Calculated properties

Compound & Symmetry & Theory & Result \\
\hline
orthorhombic CsCoScSe3 & Cmcm & r²SCAN+rVV10 & Bader partial charge averaged over Cs sites 0.80 e; Bader partial charge averaged over Co sites 0.69 e; Bader partial charge averaged over Sc sites 1.80 e; Bader partial charge averaged over Se sites -1.10 e \\
triclinic Li4Ni7O14 & P-1 & r²SCAN+U & Bader partial charge averaged over Li sites 0.91 e; Bader partial charge averaged over Ni sites 1.49 e; Bader partial charge averaged over O sites -1.00 e \\
hexagonal Y3Mg3Cu2Ag & P-62m & r2SCAN & Bader partial charge averaged over Y sites 1.50 e; Bader partial charge averaged over Mg sites 1.22 e; Bader partial charge averaged over Cu sites -2.54 e; Bader partial charge averaged over Ag sites -3.08 e \\
monoclinic C18H12N2O2Pt & P21/c & r²SCAN+rVV10 & Bader partial charge averaged over N sites -1.28 e; Bader partial charge averaged over H sites 0.07 e; Bader partial charge averaged over Pt sites 0.91 e; Bader partial charge averaged over C sites 0.17 e; Bader partial charge averaged over O sites -1.12 e \\
BiSb & Imm2 & r²SCAN+rVV10 & Bader partial charge averaged over Bi sites 0.25 e; Bader partial charge averaged over Sb sites -0.25 e \\
cubic LiRuGa2 & Fm-3m & r2SCAN & Bader partial charge averaged over Li sites 0.85 e; Bader partial charge averaged over Ru sites -1.11 e; Bader partial charge averaged over Ga sites 0.13 e \\
monoclinic Cu2GaS3 & Cc & r2SCAN & Bader partial charge averaged over Cu sites 0.61 e; Bader partial charge averaged over Ga sites 1.29 e; Bader partial charge averaged over S sites -0.84 e \\
La3Ga5HfO14 & P321 & r2SCAN & Bader partial charge averaged over La sites 2.24 e; Bader partial charge averaged over Ga sites 1.92 e; Bader partial charge averaged over Hf sites 2.70 e; Bader partial charge averaged over O sites -1.36 e \\
cubic CaB12 & Fm-3m & r2SCAN & Bader partial charge averaged over Ca sites 1.43 e; Bader partial charge averaged over B sites -0.12 e \\
CaY3Pd12 & P4/mmm & r2SCAN & Bader partial charge averaged over Ca sites 1.33 e; Bader partial charge averaged over Y sites 1.74 e; Bader partial charge averaged over Pd sites -0.55 e \\
monoclinic HgIn2SnI4 & C2/m & r²SCAN+rVV10 & Bader partial charge averaged over Hg sites -0.09 e; Bader partial charge averaged over In sites 0.65 e; Bader partial charge averaged over Sn sites 0.97 e; Bader partial charge averaged over I sites -0.55 e \\
orthorhombic MgPt2P & Pnma & r2SCAN & Bader partial charge averaged over Mg sites 1.66 e; Bader partial charge averaged over Pt sites -0.78 e; Bader partial charge averaged over P sites -0.10 e \\
rhombohedral NaLaTeS & R-3m & r²SCAN+rVV10 & Bader partial charge averaged over Na sites 0.82 e; Bader partial charge averaged over La sites 1.89 e; Bader partial charge averaged over Te sites -1.43 e; Bader partial charge averaged over S sites -1.27 e \\
Nb3SeCl7 & P3m1 & r²SCAN+rVV10 & Bader partial charge averaged over Nb sites 1.63 e; Bader partial charge averaged over Se sites -0.64 e; Bader partial charge averaged over Cl sites -0.61 e \\
Y2IrPd & P4/mmm & r2SCAN & Bader partial charge averaged over Y sites 1.68 e; Bader partial charge averaged over Ir sites -1.90 e; Bader partial charge averaged over Pd sites -1.45 e \\
tetragonal Fe4CoPtSi2 & P-4m2 & r2SCAN & Bader partial charge averaged over Fe sites 0.26 e; Bader partial charge averaged over Co sites -0.28 e; Bader partial charge averaged over Pt sites -1.38 e; Bader partial charge averaged over Si sites 0.30 e \\
rhombohedral Ti2NbN & R-3m & r2SCAN & Bader partial charge averaged over Ti sites 1.30 e; Bader partial charge averaged over Nb sites -0.75 e; Bader partial charge averaged over N sites -1.86 e \\
orthorhombic Ti4Mn3Ir & Pmmm & r2SCAN & Bader partial charge averaged over Ti sites 1.25 e; Bader partial charge averaged over Mn sites -0.99 e; Bader partial charge averaged over Ir sites -2.03 e \\
orthorhombic Sr2Zn2Si3 & Cmcm & r2SCAN & Bader partial charge averaged over Sr sites 1.31 e; Bader partial charge averaged over Zn sites 0.03 e; Bader partial charge averaged over Si sites -0.89 e \\
monoclinic K2Fe(HPO4)(H2PO4)F2 & P21 & r²SCAN+U & Bader partial charge averaged over K sites 0.89 e; Bader partial charge averaged over Fe sites 2.10 e; Bader partial charge averaged over H sites 0.67 e; Bader partial charge averaged over P sites 3.88 e; Bader partial charge averaged over O sites -1.51 e; Bader partial charge averaged over F sites -0.79 e \\
tetragonal MgNb3Ru4 & I4/mmm & r2SCAN & Bader partial charge averaged over Mg sites 1.59 e; Bader partial charge averaged over Nb sites 1.17 e; Bader partial charge averaged over Ru sites -1.28 e \\
tetragonal BaZnAm2O5 & I4/mcm & r2SCAN & Bader partial charge averaged over Ba sites 1.55 e; Bader partial charge averaged over Zn sites 1.21 e; Bader partial charge averaged over Am sites 2.00 e; Bader partial charge averaged over O sites -1.35 e \\
orthorhombic FrCuAlF6 & Imma & r2SCAN & Bader partial charge averaged over Fr sites 0.96 e; Bader partial charge averaged over Cu sites 1.46 e; Bader partial charge averaged over Al sites 2.64 e; Bader partial charge averaged over F sites -0.84 e \\
cubic Ca12Cu6In & Im-3 & r2SCAN & Bader partial charge averaged over Ca sites 1.20 e; Bader partial charge averaged over Cu sites -1.77 e; Bader partial charge averaged over In sites -3.04 e \\
cubic CrFeRuSi & F-43m & r2SCAN & Bader partial charge averaged over Cr sites 0.88 e; Bader partial charge averaged over Fe sites -0.17 e; Bader partial charge averaged over Ru sites -0.99 e; Bader partial charge averaged over Si sites 0.28 e \\
hexagonal Nb2CuC & P63/mmc & r2SCAN & Bader partial charge averaged over Nb sites 1.34 e; Bader partial charge averaged over Cu sites -0.80 e; Bader partial charge averaged over C sites -1.89 e \\
monoclinic Na2Pb3UTe6 & C2/m & r²SCAN+rVV10 & Bader partial charge averaged over Na sites 0.85 e; Bader partial charge averaged over Pb sites 0.80 e; Bader partial charge averaged over U sites 1.77 e; Bader partial charge averaged over Te sites -0.98 e \\
K4Np3VS8 & R-3m & r²SCAN+rVV10 & Bader partial charge averaged over K sites 0.80 e; Bader partial charge averaged over Np sites 1.92 e; Bader partial charge averaged over V sites 1.36 e; Bader partial charge averaged over S sites -1.29 e \\
hexagonal K2Ag & P6/mmm & r2SCAN & Bader partial charge averaged over K sites 0.64 e; Bader partial charge averaged over Ag sites -1.29 e \\
Cs2AgAu & Amm2 & r2SCAN & Bader partial charge averaged over Cs sites 0.69 e; Bader partial charge averaged over Ag sites -0.54 e; Bader partial charge averaged over Au sites -0.85 e \\
ZrPd2Ag & Pmmn & r2SCAN & Bader partial charge averaged over Zr sites 1.76 e; Bader partial charge averaged over Pd sites -0.72 e; Bader partial charge averaged over Ag sites -0.32 e \\
K2Mo3As4O20 & C2/c & r2SCAN & Bader partial charge averaged over K sites 0.91 e; Bader partial charge averaged over Mo sites 2.81 e; Bader partial charge averaged over As sites 2.85 e; Bader partial charge averaged over O sites -1.08 e \\